Calculated properties

| Crystal | Space group | Case | Functional | Remark | ΔEf [eV] |
|---|---|---|---|---|---|
| AlGaO3 | No. 155 | Al_Ga^{0} defect, 40 atoms per supercell, pure elements as reference | PBEsol | - | -2.9 |
| Ge2Si7C3 | No. 8 | Ge_C^{0} defect (site 1 of 3), 36 atoms per supercell, pure elements as reference | r²SCAN | - | -1.0 |
| CsCl-type AlFe | - | V_Al^{0} defect, 32-atom host supercell, Fe-rich regime | PET-OMat-S (machine-learned potential) | - | 1.6 |
| Nb5Se4 | No. 87 | Nb_i^{0} defect, 27-atom host supercell, Nb-rich regime | optB88-vdW | doubtful: it includes the strain energy of another functional's geometry | 3.6 |
| Ge3N4 | No. 220 | Cu_i^{0} defect, 28-atom host supercell, Ge-rich regime | PBEsol+D3 | doubtful: it includes the strain energy of another functional's geometry | 5.0 |
| ZnCdMg2O4 | No. 6 | V_O^{0} defect (next to 1 Cd, 1 Mg and 2 Zn), 32 atoms per supercell, pure elements as reference | PBE+D3 | doubtful: it includes the strain energy of another functional's geometry | 3.4 |
| MgO | F-43m | neutral O interstitial, 32-atom cell, O-rich | PBE | - | 1.4 |
| WTaS4 | No. 187 | V_W^{0} defect, 24 atoms per supercell, pure elements as reference | MACE-MPA-0 (machine-learned potential) | doubtful: it includes the strain energy of another functional's geometry | 4.1 |
| ScGeSbTe4 | No. 160 | Sc_Sb^{0} defect, 28 atoms per supercell, pure elements as reference | PET-MAD-S 1.6 (machine-learned potential) | doubtful: it includes the strain energy of another functional's geometry | -3.1 |
| Mg2GeSiO6 | No. 146 | V_O^{0} defect (site 1 of 2), 40 atoms per supercell, pure elements as reference | PBE | doubtful: it includes the strain energy of another functional's geometry | 5.7 |
| AlGa3O6 | No. 8 | Al_Ga^{0} defect (site 3 of 3), 30 atoms per supercell, pure elements as reference | MACE-MPA-0 (machine-learned potential) | - | -2.8 |
| rhombohedral MoSe2 | - | V_Mo^{0} defect, 36-atom host supercell, Se-rich regime | r²SCAN+rVV10 | doubtful: it includes the strain energy of another functional's geometry | 3.8 |